Calculated properties

Task: estimate the PBEsol result for orthorhombic IrSi(0 0 1) (film thickness 12.5 Å).
Answer: mean nearest-neighbor separation 2.394 Å, extent of the slab's atomic coordinates along the surface normal 11.36 Å and shortest interatomic contact 2.379 Å

Q: What does PBEsol give for the (001) surface of TiO2 (Pnma) (13.5 Å film)?
A: The mean nearest-neighbor separation is 1.834 Å, the extent of the slab's atomic coordinates along the surface normal is 12.28 Å and the shortest interatomic contact is 1.775 Å.

Task: estimate the PBEsol result for the (010) surface of In3P2Sb (Imm2) (12.9 Å film).
Answer: mean nearest-neighbor separation 2.580 Å, extent of the slab's atomic coordinates along the surface normal 11.27 Å and shortest interatomic contact 2.535 Å

Task: estimate the PBE+D3(BJ) result for a 2D sheet of monoclinic ordered W0.25Mo0.75S2 (Cm) (layer count 2).
Answer: mean nearest-neighbor separation 2.402 Å, geometric thickness (center to center of the outermost atoms) 9.179 Å and mean layer spacing 6.035 Å

Task: estimate the PBE result for rhombohedral RbAsF6(11-20) (R-3) (film thickness 11.7 Å).
Answer: mean nearest-neighbor separation 1.931 Å, extent of the slab's atomic coordinates along the surface normal 10.54 Å and shortest interatomic contact 1.763 Å

Task: estimate the PBEsol result for cubic MnCo(1 1 0) (Pm-3m) (film thickness 4.0 Å).
Answer: mean nearest-neighbor separation 2.343 Å, extent of the slab's atomic coordinates along the surface normal 2.067 Å and shortest interatomic contact 2.343 Å

Q: What does PBEsol give for a 2D sheet of In5GaTe5Se?
A: The mean nearest-neighbor separation is 2.721 Å, the geometric thickness (center to center of the outermost atoms) is 5.675 Å, the unit-cell edge length a is 4.197 Å, the b is 21.78 Å, the mean interatomic distance between selenium and its 3 nearest neighbouring atoms is 2.599 Å and the mean interatomic distance between tellurium and its 3 nearest neighbouring atoms is 2.816 Å.

Q: What does PBE give for hexagonal close-packed Ni(0001) (film thickness 18.4 Å)?
A: The mean nearest-neighbor separation is 2.476 Å, the extent of the slab's atomic coordinates along the surface normal is 16.29 Å and the shortest interatomic contact is 2.470 Å.

Task: estimate the PBEsol result for orthorhombic PdAg2ZnAl4(0 1 0) (Amm2) (film thickness 7.4 Å).
Answer: mean nearest-neighbor separation 2.583 Å, extent of the slab's atomic coordinates along the surface normal 5.987 Å and shortest interatomic contact 2.492 Å

Q: What does PBE give for the (001) surface of Ag (Fm-3m) (10.4 Å film)?
A: The mean nearest-neighbor separation is 2.910 Å, the extent of the slab's atomic coordinates along the surface normal is 8.216 Å and the shortest interatomic contact is 2.904 Å.

Task: estimate the PBE result for orthorhombic TaWN2(0 1 0) (Pmc21) (film thickness 17.5 Å).
Answer: mean nearest-neighbor separation 2.182 Å, extent of the slab's atomic coordinates along the surface normal 15.81 Å and shortest interatomic contact 2.100 Å

Task: estimate the PBEsol result for a (110)-cut slab of Ac (ca. 10 Å thick, outermost actinium exchanged for lanthanum).
Answer: mean nearest-neighbor separation 3.639 Å, geometric thickness (center to center of the outermost atoms) 7.129 Å and separation between a replacement atom and the closest atom in the rest of the thin film 3.565 Å

Q: What does PBE give for the (11-20) surface of CdAl2HfO6 (P-3m1) (5.1 Å film)?
A: The mean nearest-neighbor separation is 1.865 Å, the extent of the slab's atomic coordinates along the surface normal is 3.960 Å and the shortest interatomic contact is 1.726 Å.

Q: What does PBEsol give for orthorhombic ordered PbS0.5Se0.5(1 0 0) (Pmn21) (film thickness 8.6 Å)?
A: The mean nearest-neighbor separation is 2.781 Å, the extent of the slab's atomic coordinates along the surface normal is 6.434 Å and the shortest interatomic contact is 2.727 Å.

Task: estimate the LDA result for anatase-type SnO2(1 0 0) (film thickness 6.0 Å).
Answer: mean nearest-neighbor separation 1.997 Å, extent of the slab's atomic coordinates along the surface normal 4.696 Å and shortest interatomic contact 1.936 Å

Task: estimate the PBE result for monoclinic NbMnGe4(1 0 0) (C2/m) (film thickness 4.2 Å).
Answer: mean nearest-neighbor separation 2.647 Å, extent of the slab's atomic coordinates along the surface normal 2.634 Å and shortest interatomic contact 2.621 Å

Task: estimate the PBE result for the (001) surface of β-FeB (Pnma) (6.0 Å film).
Answer: mean nearest-neighbor separation 1.897 Å, extent of the slab's atomic coordinates along the surface normal 4.916 Å and shortest interatomic contact 1.670 Å

Q: What does PBE+D3(BJ) give for a sheet of alpha-MgCl2 (R-3m) (1 layer)?
A: The mean nearest-neighbor separation is 2.508 Å, the geometric thickness (center to center of the outermost atoms) is 2.765 Å and the unit-cell edge length a is 3.625 Å.

Q: What does LDA give for tetragonal CoNiIn2(1 1 0) (P4/mmm) (film thickness 6.5 Å)?
A: The mean nearest-neighbor separation is 2.590 Å, the extent of the slab's atomic coordinates along the surface normal is 4.637 Å and the shortest interatomic contact is 2.520 Å.

Q: What does PBE give for the (11-20) surface of HgZnSSe (R3m) (8.3 Å film)?
A: The mean nearest-neighbor separation is 2.398 Å, the extent of the slab's atomic coordinates along the surface normal is 6.750 Å and the shortest interatomic contact is 2.287 Å.

Q: What does r2SCAN give for monoclinic NbAsP(1 0 0) (C2/m) (film thickness 4.0 Å)?
A: The mean nearest-neighbor separation is 2.322 Å, the extent of the slab's atomic coordinates along the surface normal is 2.284 Å and the shortest interatomic contact is 1.999 Å.

Task: estimate the PBEsol result for tetragonal BaFe2PAs(1 0 0) (I4mm) (film thickness 3.8 Å) (remark: doubtful).
Answer: mean nearest-neighbor separation 2.386 Å, extent of the slab's atomic coordinates along the surface normal 3.095 Å and shortest interatomic contact 2.103 Å

Q: What does PBEsol give for trigonal ordered Ga0.5Al0.5Bi(11-20) (P3m1) (film thickness 8.9 Å)?
A: The mean nearest-neighbor separation is 2.722 Å, the extent of the slab's atomic coordinates along the surface normal is 7.309 Å and the shortest interatomic contact is 2.701 Å.

Q: What does r2SCAN give for the (010) surface of PdNiGe2 (Pmc21) (6.0 Å film)?
A: The mean nearest-neighbor separation is 2.418 Å, the extent of the slab's atomic coordinates along the surface normal is 4.806 Å and the shortest interatomic contact is 2.409 Å.